{"compound": "CuInGa3", "space_group": "P2_1/m", "method": "SevenNet-0 (machine-learned potential)", "average volume per atom [Å³ per atom]": 18.9}
{"compound": "Y3PtAl3Si2", "space_group": "P-62m", "system": "neutral vacant Y site (VY), 27-atom supercell", "method": "r2SCAN meta-GGA", "mean outward displacement of first-shell atoms from the defect site [Å]": -0.039, "largest atomic shift in the host crystal [Å]": 0.071}
{"compound": "ordered W0.625Mo0.375", "space_group": "P4/mmm", "system": "neutral vacant Mo site (VMo) (site 2 of 2), 32-atom supercell", "method": "r2SCAN meta-GGA", "mean outward displacement of first-shell atoms from the defect site [Å]": -0.025, "largest atomic shift in the host crystal [Å]": 0.038}
{"compound": "Ga3SeS2", "system": "Pb on the Ga site (PbGa) (site 4 of 6) in a sheet, substitution level 1/18", "method": "DFT-LDA", "remark": "doubtful: it includes the strain energy of another functional's geometry", "substitutional energy [eV]": 2.02}
{"compound": "Ca2MnRh3", "space_group": "R-3m", "system": "neutral vacant Mn site (VMn), 36-atom supercell", "method": "HSE06 hybrid DFT", "density of states N(E) averaged over approximately EF ± 0.4 eV [states/eV per atom]": 0.398, "electron spin polarization in an energy window around EF [%]": 15.98, "total magnetic moment per cell [Bohr magnetons]": 3.412, "largest local spin magnetic moment μ_spin [Bohr magnetons]": 4.069}
{"compound": "D022 NbPd3", "space_group": "I4/mmm", "system": "Ag on the Pd site (AgPd) (site 1 of 2), substitution level 1/27", "method": "r2SCAN meta-GGA", "substitutional energy [eV]": 0.99}
{"compound": "NiCu", "space_group": "I41/amd", "system": "(001) surface, 5.2 Å film", "method": "r2SCAN+SOC", "work function [eV]": 4.86}
{"compound": "copper indium diselenide", "space_group": "C2", "measured": "CuInSe2 (chalcopyrite, I-42d): bulk modulus 48 GPa", "method": "rVV10", "compression modulus [GPa]": 30}
{"compound": "monoclinic wolframite scandium niobate", "system": "Mn on the Sc site (MnSc), substitution level 1/4", "method": "r2SCAN meta-GGA", "total magnetic moment per cell [Bohr magnetons]": 4, "largest local spin magnetic moment μ_spin [Bohr magnetons]": 3.455}
{"compound": "Chevrel-phase KMo6S8", "system": "Cl on the S site (ClS) (3-fold site), substitution level 1/16", "method": "HSE06 hybrid DFT", "density of states N(E) averaged over approximately EF ± 0.4 eV [states/eV per atom]": 0.367}
{"compound": "Bi2Sb4Se3Te6", "space_group": "Cm", "system": "two-dimensional (2D) nanosheet, layer count 1", "method": "HSE06+D3(BJ)", "remark": "doubtful", "electron affinity χ [eV]": 4.33}
{"compound": "Ni2In3", "space_group": "P-3m1", "method": "r2SCAN+SOC", "density of states N(E) averaged over approximately EF ± 0.4 eV [states/eV per atom]": 0.324}
{"compound": "ZrSnS3Se", "space_group": "Cm", "system": "Br on the S site (BrS) (site 4 of 6), Br doping level: 8.33%", "method": "r2SCAN+D3(BJ)", "unit-cell edge length a [Å]": 24.99, "cell length b [Å]": 3.707, "c-axis lattice parameter [Å]": 6.538, "average distance from the dopant site to its 3 nearest neighbors [Å]": 2.856, "volume change per atom [%]": 2.012}
{"compound": "potassium niobate", "space_group": "Pm", "system": "As on the Nb site (AsNb), substitution level 1/6", "method": "r2SCAN meta-GGA", "unit-cell edge length a [Å]": 3.958, "cell length b [Å]": 3.939, "c-axis lattice parameter [Å]": 3.993, "average distance from the dopant site to its 6 nearest neighbors [Å]": 1.890, "volume change per atom [%]": -4.319}
{"compound": "Fe3Al2Si(10-10) slab", "space_group": "P6_3/mmc", "system": "12.4 Å thin film", "method": "MACE-MPA-0 (machine-learned potential)", "surface energy σ [J m⁻²]": 1.80}
{"compound": "CrIn2SbO8", "space_group": "Cmmm", "system": "Cl on the O site (ClO) (next to 1 Cr), substitution level 1/16", "method": "HSE12", "remark": "doubtful: the step to a band edge, which was taken from another method's bands, may not hold here", "theoretical maximum gap around the Fermi energy [eV]": 1.799, "theoretical energy of the lowest unoccupied state relative to the highest occupied state [eV]": 1.799}
{"compound": "Fe3Co2PtNi6", "space_group": "P3m1", "system": "Ag on the Ni site (AgNi) (site 2 of 6), Ag doping level: 16.7%", "method": "DFT (PBEsol)", "density of states N(E) averaged over approximately EF ± 0.4 eV [states/eV per atom]": 1.204, "electron spin polarization in an energy window around EF [%]": -56.78, "total magnetic moment per cell [Bohr magnetons]": 14.45, "largest local spin magnetic moment μ_spin [Bohr magnetons]": 2.706}
{"compound": "NiIn2", "space_group": "Fddd", "method": "BEEF-vdW", "theoretical bandgap [eV]": 0.00}
{"compound": "CaZnAs(100) slab", "space_group": "C2/m", "system": "9.8 Å thin film", "method": "HISS", "work function [eV]": 3.27}
{"compound": "InTaO3(110) slab", "space_group": "C2/m", "system": "12.5 Å thin film", "method": "DFT-LDA", "remark": "doubtful: it includes the strain energy of another functional's geometry", "surface energy σ [J m⁻²]": 0.69}
{"compound": "AgCuZn2", "space_group": "I-4m2", "system": "neutral vacant Zn site (VZn) (site 2 of 2), pure-element reservoirs, 36-atom supercell", "method": "DFT (PBEsol)", "defect formation energy [eV]": 0.72}
{"compound": "InSeO3F(100) slab", "space_group": "P-1", "system": "8.2 Å thin film", "method": "HSE06 hybrid DFT", "electron affinity χ [eV]": 3.94}
{"compound": "HfZrPd4In2", "space_group": "P-6m2", "method": "rev-vdW-DF2", "remark": "doubtful: it includes the strain energy of another functional's geometry", "heat of formation [eV per atom]": -0.60}
{"compound": "ordered Mg0.5Hg0.5S", "space_group": "I-42d", "system": "neutral vacant Hg site (VHg), 40-atom supercell", "method": "SOGGA", "remark": "doubtful: the moment doesn't fit the electron count, so bands are partly filled on this k-mesh", "theoretical maximum gap around the Fermi energy [eV]": 1.277, "theoretical energy of the lowest unoccupied state relative to the highest occupied state [eV]": 0.000}
{"compound": "NbFeP", "space_group": "Pnma", "method": "DFT (PBEsol)", "unit-cell edge length a [Å]": 6.085, "cell length b [Å]": 3.558, "c-axis lattice parameter [Å]": 6.877, "mass density [g/cm³]": 8.018, "mean nearest-neighbor separation [Å]": 2.337, "shortest nearest-neighbor distance [Å]": 2.226}
{"compound": "Cu2ZnGeS2Se2(110) slab", "space_group": "Pmn2_1", "system": "10.0 Å thin film", "method": "vdW-DF3-opt1", "electron affinity χ [eV]": 4.19}
{"compound": "HfZrMoSi2", "space_group": "Cmmm", "method": "OFR2", "average volume per atom [Å³ per atom]": 16.6}
{"compound": "antifluorite magnesium germanide", "system": "Al on the Mg site (AlMg), substitution level 1/32", "method": "r2SCAN meta-GGA", "unit-cell edge length a [Å]": 6.352, "average distance from the dopant site to its 4 nearest neighbors [Å]": 2.662, "volume change per atom [%]": -0.690}
{"compound": "HfZrInAl", "space_group": "P4mm", "system": "Cd on the In site (CdIn), substitution level 1/8", "method": "HSE06 hybrid DFT", "density of states N(E) averaged over approximately EF ± 0.4 eV [states/eV per atom]": 0.533}
{"compound": "NbMoS3Se", "space_group": "Pm", "system": "two-dimensional (2D) nanosheet, layer count 4", "method": "DFT-LDA", "density of states N(E) averaged over approximately EF ± 0.2 eV [states/eV per atom]": 0.589}
{"compound": "Sn2MnTe4", "space_group": "C2/m", "system": "(100) surface, 20.3 Å film", "method": "DFT (PBEsol)", "surface energy σ [J m⁻²]": 0.36}
{"compound": "GeSeTe", "space_group": "C2/m", "system": "two-dimensional (2D) nanosheet, layer count 1", "method": "PBEsol+D3(BJ)", "remark": "doubtful: it includes the strain energy of another functional's geometry", "heat of formation [eV per atom]": 0.10}